DFT results

Calculations on InAlAsP in Pmm2 with GW (G₀W₀@PBE) yield a calculated band gap of 1.62 eV.

With PBEsol, we obtain for rhombohedral Al5N6Sc in R3 an effective mass of electrons of 0.82 mₑ.

Calculations on hexagonal GeSe in P6_3/mmc with LDA yield a speed of sound (longitudinal, polycrystalline) of 4.321 km s⁻¹, an isotropic aggregate V_S of 2.377 km s⁻¹ and a θ_D from elastic constants of 283.8 K.

With HSE06, we obtain for trigonal Ce2O6Ti in P-3m1 a calculated band gap of 2.53 eV.

With PBE, we obtain for Mn5SiC2 in I4/mcm a maximum site-projected spin moment of 1.000 Bohr magnetons.

With GFN1-xTB (tight binding), we obtain for rhombohedral Ge3Si3Sn4 in R3m a cell volume per atom of 26.9 Å^3/atom.

Calculations on trigonal IrRu6 in P-3m1 (pressure: 6 GPa) with PBEsol yield a volume change of -1.612 %.

Calculations on fluorite-type CoSi2 with LDA yield a density of states within about 0.2 eV of the Fermi energy of 0.332 states/eV per atom, a Fermi velocity averaged over the Fermi surface of 7.654 10⁵ m/s, a G_Hill of 76.05 GPa, a polycrystalline Young's modulus (Hill) of 202.7 GPa, a C11 of 273.3 GPa and a C12 of 166.5 GPa. In experiments on CoSi2 (Fm-3m), the Young's modulus is 160 GPa, the C11 is 225 GPa (single crystal, 298 K, ultrasonic) and the C12 is 138 GPa (single crystal, 298 K, ultrasonic).

Calculations on AlCV2 MAX phase (uniaxial strain ∥ [0001]: +3%, transverse dimensions constant) with PET-OMat-S (machine-learned potential) yield an elastic strain energy of 9.774 meV/atom and an axial stress under uniaxial loading (tensile positive) of 8.578 GPa.

Calculations on TaWMo2P4 in Pmm2 (-0.8% biaxial strain in the (001) plane) with MS2 yield a density of states within about 0.2 eV of the Fermi energy of 0.368 states/eV per atom.

With MACE-MPA-0 (machine-learned potential), we obtain for monoclinic O4SiSn in P2_1 a cell volume per atom of 18.8 Å^3/atom.

Calculations on trigonal Mg3O8Zn5 in P3m1 (+4.5% [11-20]/[0001] shear strain) with PBE yield an effective mass of electrons of 0.23 mₑ.

With HSE06@PBE, we obtain for orthorhombic Hf2O16Si4SnZr in Immm ((001) biaxial strain, ε_∥ = -3.6%, ε_⊥ = 0) a calculated smallest valence-to-conduction band gap at the same k-point of 4.361 eV.

With PET-OMAD-S (machine-learned potential), we obtain for In7GaAs8 in Pmm2 a ΔH_f of -0.20 eV atom⁻¹.

With PET-MAD-S 1.6 (machine-learned potential), we obtain for orthorhombic As3Ga5P2 in Imm2 a cell volume per atom of 21.7 Å^3/atom.

With PBE0@PBE, we obtain for orthorhombic CdO8S2Sr in Amm2 a calculated smallest valence-to-conduction band gap at the same k-point of 6.117 eV.